Simulation summary

Within DFT (r2SCAN), cubic Cd3Ag (Pm-3m, cubic) is found to have a magnetic moment of 0.00 μB/atom.

hexagonal Ir2B (P63/mmc, hexagonal) was studied in DFT-PBEsol, where its magnetic moment equals 0.00 μB/atom.

Within DFT (r2SCAN), BiScS3 (R3m) is found to have a magnetic moment of 0.00 μB/atom.

Within r2SCAN+rVV10, triclinic In4Rb9As7 (P-1, triclinic) is found to have a magnetic moment of 0.00 μB/atom.